ordered W₀.₅Mo₀.₅N (space group Cc)
functional: MACE-MPA-0 (machine-learned potential)
remark: doubtful
bulk modulus: 448 GPa